Computed values

formula & space group & case & method & remark & result \\
\hline
AlCrGaInO₆ & R3 & parallel spins & SOGGA & - & net moment 0.3 μB per atom \\
Cu₇W₆ & R3̄m & - & PBEsol & - & density of states within about 0.4 eV of the Fermi level 0.721 states/eV per atom \\
In₄Bi₄Se₈TeS₃ & Pm & - & r2SCAN+D3(BJ) & - & mean electron mass 0.16 electron masses \\
MoSnPtSe₆ & P3m1 & - & r2SCAN+rVV10 & - & volume 23 Å³ per atom \\
C₂H₅F₆N₂Sb & P2₁/c & - & HSE06+D3 & - & calculated smallest direct gap 6.963 eV \\
C₂₀H₈N₂S₄ & P2₁ & at 4.5 GPa & HSE06+D3(BJ) & - & calculated smallest direct gap 2.260 eV; hole mass (harmonic mean over directions) 1.291 m_e \\
Ga₂TeS & R3m & -1% [11̄00] uniaxial strain & PBEsol+D3 & - & volume 25 Å³ per atom \\
NiBa₂Si₃ & P6̄2m & - & PBEsol & - & density of states within about 0.4 eV of the Fermi level 0.386 states/eV per atom \\
InNi₂Cr & Pm3̄m & - & PBEsol & - & energy of formation 0.0 eV per atom \\
ZnMg₅Se₅Te & P3 & - & r2SCAN & - & mean electron mass 0.21 electron masses \\
Ni₂TiSi₆ & P3̄m1 & - & vdW-DF-C09 & doubtful: it includes the strain energy of another functional's geometry & energy of formation -0.4 eV per atom \\
In3BN2As2 & Cm & - & r2SCAN & - & density of states within about 0.2 eV of the Fermi level 0.065 states/eV per atom \\
SnVW₂Se₈ & P3m1 & - & r2SCAN+rVV10 & doubtful: it includes the strain energy of another functional's geometry & energy of formation -0.4 eV per atom \\
Tl₆Co₅Mn & Cmmm & - & PET-OMat-S (machine-learned potential) & without LO-TO splitting & top optical phonon 183 cm⁻¹ \\
CdAsP & I2₁2₁2₁ & - & PBEsol & - & volume 23 Å³ per atom \\
Hf3Sc3Rh4In6 & Amm2 & - & GAM & - & density of states within about 0.4 eV of the Fermi level 0.611 states/eV per atom \\
SiF₄ & C2/c & - & LDA & doubtful & hole mass (harmonic mean over directions) 7.175 m_e \\
AgNiBa₄O₈ & Cmmm & +2% [100] uniaxial strain & PBEsol & - & net moment 0.1 μB per atom \\
OsCdCl₆ & R3̄ & - & r2SCAN & - & density 4.610 g/cm³; mean distance to the nearest neighbour 2.378 Å; lattice constant a 6.168 Å; lattice constant c 16.90 Å; mean distance from the Cl site to its first shell of neighbours 2.337 Å \\
Ga₃In₂P₄Sb & R3m & -4.5% strain along the [112̄0] axis, no transverse cell relaxation & PBEsol & - & energy relative to the unstrained cell 19.24 meV/atom; uniaxial stress, positive in tension -5.958 GPa \\
Ni₃Ru₃GeSi₅ & P4mm & - & PET-OMat-S (machine-learned potential) & - & energy of formation -0.4 eV per atom \\
PbCd₂S₃ & I4/mmm & with the lattice vectors of Cd₂HgS₃ & HSE06 & - & calculated band gap 0.0 eV \\
C₃H₅NTe₂ & P1̄ & - & rVV10 & doubtful & mean electron mass 1.14 electron masses \\
AuCa₂P & R3m & - & PBEsol & - & volume 26 Å³ per atom \\
Pb₃CdZr₅ & P6₃/mcm & biaxial ε∥ = +1%, (0001) plane & r2SCAN & - & strain normal to the (0001) plane -0.500 % \\
ZrTa₄ & I4/m & - & PBEsol & - & volume 18 Å³ per atom \\
FrK2Ag3Sb2 & R-3m & on the lattice of FrRb2Ag3Sb2 & PBEsol & - & calculated band gap 1.1 eV \\
InGeP & R3m & - & PET-OMAD-S (machine-learned potential) & - & volume 22 Å³ per atom \\
L12 SnPd₃ & Pm3̄m & biaxial ε∥ = -1.5%, (111) plane & PBEsol & - & energy relative to the unstrained cell 7.385 meV/atom; mean in-plane stress, positive in tension -5.157 GPa \\
PdMnN₂ & I4̄2d & -2.4% [100] uniaxial strain & r2SCAN & - & volume 11 Å³ per atom \\
PtF₂ & Pa3̄ & - & HSE12s & - & calculated band gap 0.0 eV \\
Pt₅Se₆Te₄ & P3̄m1 & - & r2SCAN+rVV10 & - & elastic constant C33 31.80 GPa; elastic constant C44 30.73 GPa; Poisson's ratio (Hill average) 0.243 \\